First-principles data

crystal & system & method & remark & closest Fe-H distance [Å] & closest Fe-C distance [Å] \\
\hline
gaseous FeH2(CO)4⁺ & quartet, rearranged, cation of: tetracarbonyldihydridoiron & ωB97X-D3(BJ) & a ground state's spin is unsure & 3.426 & 2.002 \\